DFT results

1. Pb2YInTe5 (space group P21): DFT (PBE) average volume per atom 36.2 Å3/atom